Simulation summary

| Formula | Symmetry | Case | Theory | Remark | Result |
|---|---|---|---|---|---|
| cubic diamond (C) | - | substitutional silicon paired with substitutional boron, ground-state configuration in each charge state | HSE | the pair may not be bound | ΔE_form at ε_vol = -1.5% (hydrostatic), q = -1, EF at VBM 473 meV; ΔE_form at ε_vol = +1.5% (hydrostatic), q = -1, EF at VBM -465 meV; strain-induced change in formation energy of the defect in charge state -1 with the Fermi level at the valence band maximum, most favourable orientation, (001) biaxial strain of -2% 969 meV; strain-induced change in formation energy of the defect in charge state -1 with the Fermi level at the valence band maximum, most favourable orientation, (001) biaxial strain of +2% -1339 meV; strain-induced shift in formation energy for the lowest-energy defect orientation, uniaxial stress along [110], -1% strain, q = -1, EF = E_VBM 218 meV; strain-induced shift in formation energy for the lowest-energy defect orientation, uniaxial stress along [110], +1% strain, q = -1, EF = E_VBM -336 meV |
| fcc Rh | - | substitutional cadmium | GGA-PBEsol | this method missed its lab check | ΔE^f (hydrostatic, ΔV/V0 = -1.5%) 126 meV; ΔE^f (hydrostatic, ΔV/V0 = +1.5%) -125 meV; E_f(ε) − E_f(0) for biaxial strain ε = -2% in the (111) plane 237 meV; E_f(ε) − E_f(0) for biaxial strain ε = +2% in the (111) plane -255 meV; change in defect formation energy at -1% strain under uniaxial stress along [100] 30 meV; change in defect formation energy at +1% strain under uniaxial stress along [100] -34 meV |
| alpha-Al₂O₃ | R3̄c | ruthenium interstitial, ground-state configuration in each charge state | HSE | the supercell may bias an open shell's anisotropy; not checked against measurements | ΔE_form at ε_vol = -1.5% (hydrostatic), q = +1, EF at VBM 396 meV; ΔE_form at ε_vol = +1.5% (hydrostatic), q = +1, EF at VBM -384 meV; ΔE_form (-2% biaxial strain, (001) plane, q = +1, EF at VBM) 734 meV; ΔE_form (+2% biaxial strain, (001) plane, q = +1, EF at VBM) -532 meV; strain-induced shift in formation energy for the lowest-energy defect orientation, uniaxial stress along [100], -1% strain, q = +1, EF = E_VBM 113 meV; strain-induced shift in formation energy for the lowest-energy defect orientation, uniaxial stress along [100], +1% strain, q = +1, EF = E_VBM -117 meV |
| beta-Si₃N₄ | - | nitrogen-site arsenic, ground-state configuration in each charge state | HSE | not checked against measurements | ΔE_form at ε_vol = -1.5% (hydrostatic), q = +2, EF at VBM 364 meV; ΔE_form at ε_vol = +1.5% (hydrostatic), q = +2, EF at VBM -362 meV; ΔE_form (-2% biaxial strain, (001) plane, q = +2, EF at VBM) 1316 meV; ΔE_form (+2% biaxial strain, (001) plane, q = +2, EF at VBM) -1380 meV; strain-induced shift in formation energy for the lowest-energy defect orientation, uniaxial stress along [100], -1% strain, q = +2, EF = E_VBM 195 meV; strain-induced shift in formation energy for the lowest-energy defect orientation, uniaxial stress along [100], +1% strain, q = +2, EF = E_VBM -196 meV |
| Si-I | - | substitutional tantalum, ground-state configuration in each charge state | HSE | - | ΔE_form at ε_vol = -1.5% (hydrostatic), q = +1, EF at VBM 4 meV; ΔE_form at ε_vol = +1.5% (hydrostatic), q = +1, EF at VBM -11 meV; strain-induced change in formation energy of the defect in charge state +1 with the Fermi level at the valence band maximum, most favourable orientation, (001) biaxial strain of -2% 59 meV; strain-induced change in formation energy of the defect in charge state +1 with the Fermi level at the valence band maximum, most favourable orientation, (001) biaxial strain of +2% 112 meV; strain-induced shift in formation energy for the lowest-energy defect orientation, uniaxial stress along [110], -1% strain, q = +1, EF = E_VBM 9 meV; strain-induced shift in formation energy for the lowest-energy defect orientation, uniaxial stress along [110], +1% strain, q = +1, EF = E_VBM -26 meV |
| wurtzite AlN | - | aluminum vacancy paired with aluminum-site yttrium, ground-state configuration in each charge state | HSE | not checked against measurements | ΔE_form at ε_vol = -1.5% (hydrostatic), q = -2, EF at VBM 264 meV; ΔE_form at ε_vol = +1.5% (hydrostatic), q = -2, EF at VBM -277 meV; ΔE_form (-2% biaxial strain, (001) plane, q = -2, EF at VBM) 1046 meV; ΔE_form (+2% biaxial strain, (001) plane, q = -2, EF at VBM) -1271 meV; strain-induced shift in formation energy for the lowest-energy defect orientation, uniaxial stress along [100], -1% strain, q = -2, EF = E_VBM 203 meV; strain-induced shift in formation energy for the lowest-energy defect orientation, uniaxial stress along [100], +1% strain, q = -2, EF = E_VBM -226 meV |
| alpha-quartz SiO₂ | - | oxygen-site fluorine paired with silicon-site carbon, ground-state configuration in each charge state | HSE | the supercell may bias an open shell's anisotropy; not checked against measurements | formation energy relative to the unstrained crystal at -1.5% hydrostatic volume strain, defect charge 0 -11 meV; formation energy relative to the unstrained crystal at +1.5% hydrostatic volume strain, defect charge 0 12 meV; strain-induced shift in formation energy under -2% in-plane biaxial strain on (001), charge state q = 0 -2 meV; strain-induced shift in formation energy under +2% in-plane biaxial strain on (001), charge state q = 0 10 meV; formation energy at -1% strain under [100] uniaxial stress relative to the unstrained crystal, charge state 0, energetically most favourable orientation -22 meV; formation energy at +1% strain under [100] uniaxial stress relative to the unstrained crystal, charge state 0, energetically most favourable orientation -24 meV |
| HfSiO4 | I41/amd | Bi on Hf's site, in its lowest form at each charge | HSE | not checked against measurements | ΔE_form at ε_vol = -1.5% (hydrostatic), q = -1, EF at VBM 320 meV; ΔE_form at ε_vol = +1.5% (hydrostatic), q = -1, EF at VBM -314 meV; ΔE_form (-2% biaxial strain, (001) plane, q = -1, EF at VBM) 595 meV; ΔE_form (+2% biaxial strain, (001) plane, q = -1, EF at VBM) -540 meV; ΔE^f (q = -1, EF = Ev, σ ∥ [100], ε = -1%) 136 meV; ΔE^f (q = -1, EF = Ev, σ ∥ [100], ε = +1%) -132 meV |
| polar orthorhombic HfO₂ | Pca2₁ | hafnium-site magnesium, ground-state configuration in each charge state | HSE | not checked against measurements | ΔE_form at ε_vol = -1.5% (hydrostatic), q = -2, EF at VBM 53 meV; ΔE_form at ε_vol = +1.5% (hydrostatic), q = -2, EF at VBM -53 meV; ΔE_form (-2% biaxial strain, (001) plane, q = -2, EF at VBM) -30 meV; ΔE_form (+2% biaxial strain, (001) plane, q = -2, EF at VBM) -69 meV; ΔE^f (q = -2, EF = Ev, σ ∥ [100], ε = -1%) -32 meV; ΔE^f (q = -2, EF = Ev, σ ∥ [100], ε = +1%) 24 meV |
| wurtzite ZnO | - | oxygen-site phosphorus, ground-state configuration in each charge state | HSE | not checked against measurements | ΔE_form at ε_vol = -1.5% (hydrostatic), q = -1, EF at VBM 188 meV; ΔE_form at ε_vol = +1.5% (hydrostatic), q = -1, EF at VBM -186 meV; ΔE_form (-2% biaxial strain, (001) plane, q = -1, EF at VBM) 225 meV; ΔE_form (+2% biaxial strain, (001) plane, q = -1, EF at VBM) -262 meV; strain-induced shift in formation energy for the lowest-energy defect orientation, uniaxial stress along [100], -1% strain, q = -1, EF = E_VBM 15 meV; strain-induced shift in formation energy for the lowest-energy defect orientation, uniaxial stress along [100], +1% strain, q = -1, EF = E_VBM -52 meV |
| alpha-MoSi2 | I4/mmm | S on Mo's site | GGA-PBEsol | not checked against measurements | ΔE^f (hydrostatic, ΔV/V0 = -1.5%) 130 meV; ΔE^f (hydrostatic, ΔV/V0 = +1.5%) -135 meV; E_f(ε) − E_f(0) for biaxial strain ε = -2% in the (001) plane 191 meV; E_f(ε) − E_f(0) for biaxial strain ε = +2% in the (001) plane -253 meV; change in defect formation energy at -1% strain under uniaxial stress along [100] 32 meV; change in defect formation energy at +1% strain under uniaxial stress along [100] -50 meV |
| 4H-SiC | - | silicon-site phosphorus paired with carbon-site fluorine, ground-state configuration in each charge state | HSE | not checked against measurements | ΔE_form at ε_vol = -1.5% (hydrostatic), q = +2, EF at VBM 83 meV; ΔE_form at ε_vol = +1.5% (hydrostatic), q = +2, EF at VBM -85 meV; ΔE_form (-2% biaxial strain, (001) plane, q = +2, EF at VBM) 330 meV; ΔE_form (+2% biaxial strain, (001) plane, q = +2, EF at VBM) -132 meV; strain-induced shift in formation energy for the lowest-energy defect orientation, uniaxial stress along [100], -1% strain, q = +2, EF = E_VBM 140 meV; strain-induced shift in formation energy for the lowest-energy defect orientation, uniaxial stress along [100], +1% strain, q = +2, EF = E_VBM -44 meV |
| beta-Ga₂O₃ | C2/m | oxygen-site nitrogen paired with gallium-site lithium, ground-state configuration in each charge state | HSE | the supercell may bias an open shell's anisotropy; not checked against measurements | ΔE_form at ε_vol = -1.5% (hydrostatic), q = +1, EF at VBM 99 meV; ΔE_form at ε_vol = +1.5% (hydrostatic), q = +1, EF at VBM -116 meV; ΔE_form (-2% biaxial strain, (001) plane, q = +1, EF at VBM) 74 meV; ΔE_form (+2% biaxial strain, (001) plane, q = +1, EF at VBM) -156 meV; ΔE^f (q = +1, EF = Ev, σ ∥ [100], ε = -1%) 23 meV; ΔE^f (q = +1, EF = Ev, σ ∥ [100], ε = +1%) -33 meV |
| Pt | Fm-3m | Re on Pt's site | GGA-PBEsol | this method missed its lab check | ΔE^f (hydrostatic, ΔV/V0 = -1.5%) -24 meV; ΔE^f (hydrostatic, ΔV/V0 = +1.5%) 24 meV; E_f(ε) − E_f(0) for biaxial strain ε = -2% in the (111) plane 35 meV; E_f(ε) − E_f(0) for biaxial strain ε = +2% in the (111) plane 85 meV; change in defect formation energy at -1% strain under uniaxial stress along [100] -1 meV; change in defect formation energy at +1% strain under uniaxial stress along [100] 4 meV |
| InGaZnO4 | P2/m | vacancy of Zn next to a vacancy of Zn, with its cations ordered, in its lowest form at each charge | HSE | the supercell may bias an open shell's anisotropy; not checked against measurements | ΔE_form at ε_vol = -1.5% (hydrostatic), q = -1, EF at VBM -20 meV; ΔE_form at ε_vol = +1.5% (hydrostatic), q = -1, EF at VBM -25 meV; ΔE_form (-2% biaxial strain, (001) plane, q = -1, EF at VBM) 330 meV; ΔE_form (+2% biaxial strain, (001) plane, q = -1, EF at VBM) -447 meV; ΔE^f (q = -1, EF = Ev, σ ∥ [100], ε = -1%) 59 meV; ΔE^f (q = -1, EF = Ev, σ ∥ [100], ε = +1%) -70 meV |
| wurtzite GaN | P63mc | interstitial H, in its lowest form at each charge | HSE | not checked against measurements | ΔE_form at ε_vol = -1.5% (hydrostatic), q = -1, EF at VBM 75 meV; ΔE_form at ε_vol = +1.5% (hydrostatic), q = -1, EF at VBM -74 meV; ΔE_form (-2% biaxial strain, (001) plane, q = -1, EF at VBM) 8 meV; ΔE_form (+2% biaxial strain, (001) plane, q = -1, EF at VBM) -171 meV; ΔE^f (q = -1, EF = Ev, σ ∥ [100], ε = -1%) -34 meV; ΔE^f (q = -1, EF = Ev, σ ∥ [100], ε = +1%) -41 meV |
| monoclinic ZrO₂ | - | oxygen vacancy paired with oxygen-site carbon, ground-state configuration in each charge state | HSE | the supercell may bias an open shell's anisotropy; not checked against measurements | ΔE_form at ε_vol = -1.5% (hydrostatic), q = -1, EF at VBM 102 meV; ΔE_form at ε_vol = +1.5% (hydrostatic), q = -1, EF at VBM -72 meV; ΔE_form (-2% biaxial strain, (001) plane, q = -1, EF at VBM) 216 meV; ΔE_form (+2% biaxial strain, (001) plane, q = -1, EF at VBM) -182 meV; ΔE^f (q = -1, EF = Ev, σ ∥ [100], ε = -1%) 68 meV; ΔE^f (q = -1, EF = Ev, σ ∥ [100], ε = +1%) -65 meV |
| Ag | Fm-3m | Cd on Ag's site | GGA-PBEsol | this method missed its lab check | ΔE^f (hydrostatic, ΔV/V0 = -1.5%) 31 meV; ΔE^f (hydrostatic, ΔV/V0 = +1.5%) -29 meV; E_f(ε) − E_f(0) for biaxial strain ε = -2% in the (111) plane 37 meV; E_f(ε) − E_f(0) for biaxial strain ε = +2% in the (111) plane -48 meV; change in defect formation energy at -1% strain under uniaxial stress along [100] 3 meV; change in defect formation energy at +1% strain under uniaxial stress along [100] -4 meV |
| Al | Fm3̄m | substitutional cobalt | GGA-PBEsol | this method missed its lab check | ΔE^f (hydrostatic, ΔV/V0 = -1.5%) -101 meV; ΔE^f (hydrostatic, ΔV/V0 = +1.5%) 100 meV; E_f(ε) − E_f(0) for biaxial strain ε = -2% in the (111) plane -133 meV; E_f(ε) − E_f(0) for biaxial strain ε = +2% in the (111) plane 147 meV; change in defect formation energy at -1% strain under uniaxial stress along [100] -15 meV; change in defect formation energy at +1% strain under uniaxial stress along [100] 26 meV |
| alpha-CaF₂ | - | fluorine vacancy, ground-state configuration in each charge state | HSE | not checked against measurements | ΔE_form at ε_vol = -1.5% (hydrostatic), q = -1, EF at VBM 74 meV; ΔE_form at ε_vol = +1.5% (hydrostatic), q = -1, EF at VBM -76 meV; ΔE_form (-2% biaxial strain, (001) plane, q = -1, EF at VBM) 71 meV; ΔE_form (+2% biaxial strain, (001) plane, q = -1, EF at VBM) -273 meV; ΔE^f (q = -1, EF = Ev, σ ∥ [110], ε = -1%) 13 meV; ΔE^f (q = -1, EF = Ev, σ ∥ [110], ε = +1%) -34 meV |
| cubic Sc₂O₃ | Ia3̄ | scandium-site zirconium, ground-state configuration in each charge state | HSE | not checked against measurements | ΔE_form at ε_vol = -1.5% (hydrostatic), q = -1, EF at VBM 108 meV; ΔE_form at ε_vol = +1.5% (hydrostatic), q = -1, EF at VBM -108 meV; strain-induced change in formation energy of the defect in charge state -1 with the Fermi level at the valence band maximum, most favourable orientation, (001) biaxial strain of -2% 91 meV; strain-induced change in formation energy of the defect in charge state -1 with the Fermi level at the valence band maximum, most favourable orientation, (001) biaxial strain of +2% -253 meV; strain-induced shift in formation energy for the lowest-energy defect orientation, uniaxial stress along [110], -1% strain, q = -1, EF = E_VBM -8 meV; strain-induced shift in formation energy for the lowest-energy defect orientation, uniaxial stress along [110], +1% strain, q = -1, EF = E_VBM -74 meV |
| hexagonal La₂O₃ | - | interstitial oxygen paired with lanthanum-site aluminum, ground-state configuration in each charge state | HSE | not checked against measurements | ΔE_form at ε_vol = -1.5% (hydrostatic), q = -2, EF at VBM 50 meV; ΔE_form at ε_vol = +1.5% (hydrostatic), q = -2, EF at VBM -81 meV; ΔE_form (-2% biaxial strain, (001) plane, q = -2, EF at VBM) -284 meV; ΔE_form (+2% biaxial strain, (001) plane, q = -2, EF at VBM) -59 meV; strain-induced shift in formation energy for the lowest-energy defect orientation, uniaxial stress along [100], -1% strain, q = -2, EF = E_VBM -104 meV; strain-induced shift in formation energy for the lowest-energy defect orientation, uniaxial stress along [100], +1% strain, q = -2, EF = E_VBM -64 meV |
| fluorite-type NiSi₂ | - | nickel-site gallium | GGA-PBEsol | not checked against measurements | ΔE^f (hydrostatic, ΔV/V0 = -1.5%) 210 meV; ΔE^f (hydrostatic, ΔV/V0 = +1.5%) -206 meV; E_f(ε) − E_f(0) for biaxial strain ε = -2% in the (001) plane 194 meV; E_f(ε) − E_f(0) for biaxial strain ε = +2% in the (001) plane -52 meV; change in defect formation energy at -1% strain under uniaxial stress along [100] 36 meV; change in defect formation energy at +1% strain under uniaxial stress along [100] -15 meV |
| rutile GeO₂ | P4₂/mnm | germanium vacancy paired with germanium-site arsenic, ground-state configuration in each charge state | HSE | the supercell may bias an open shell's anisotropy; not checked against measurements | ΔE_form at ε_vol = -1.5% (hydrostatic), q = -2, EF at VBM 103 meV; ΔE_form at ε_vol = +1.5% (hydrostatic), q = -2, EF at VBM -119 meV; ΔE_form (-2% biaxial strain, (001) plane, q = -2, EF at VBM) 292 meV; ΔE_form (+2% biaxial strain, (001) plane, q = -2, EF at VBM) -349 meV; strain-induced shift in formation energy for the lowest-energy defect orientation, uniaxial stress along [100], -1% strain, q = -2, EF = E_VBM 43 meV; strain-induced shift in formation energy for the lowest-energy defect orientation, uniaxial stress along [100], +1% strain, q = -2, EF = E_VBM -47 meV |